DFT results

Al$_{3}$CuLi$_{4}$O$_{8}$ (space group #166) by r²SCAN shifted to the HSE06 gap => direct absorption onset at α = 1 μm⁻¹ 2.94 eV, calculated E$_{onset}$ − E$_{g}$ 0.28 eV, direct absorption onset at α = 10 μm⁻¹ 3.03 eV, α at 589 nm (direct transitions only) 0.00 per μm, η$_{max}$ of an ideal 0.5 μm thick solar cell (direct transitions only) 5.2 %
CeSeBr (space group #14) by r²SCAN+rVV10 shifted to the HSE06 gap => direct absorption onset at α = 1 μm⁻¹ 3.28 eV, calculated E$_{onset}$ − E$_{g}$ 0.03 eV, direct absorption onset at α = 10 μm⁻¹ 3.33 eV, α at 589 nm (direct transitions only) 0.00 per μm, η$_{max}$ of an ideal 0.5 μm thick solar cell (direct transitions only) 1.8 %
NaLiPdF6 (space group P42nm) by r²SCAN shifted to the HSE06 gap => direct absorption onset at α = 1 μm⁻¹ 4.55 eV, calculated E$_{onset}$ − E$_{g}$ 0.21 eV, direct absorption onset at α = 10 μm⁻¹ 4.74 eV, α at 589 nm (direct transitions only) 0.00 per μm, η$_{max}$ of an ideal 0.5 μm thick solar cell (direct transitions only) 0.0 %
ZnMg$_{2}$F$_{6}$ (space group #164) by r²SCAN shifted to the HSE06 gap => direct absorption onset at α = 1 μm⁻¹ 8.57 eV, calculated E$_{onset}$ − E$_{g}$ 0.61 eV, direct absorption onset at α = 10 μm⁻¹ 9.22 eV, α at 589 nm (direct transitions only) 0.00 per μm, η$_{max}$ of an ideal 0.5 μm thick solar cell (direct transitions only) 0.0 %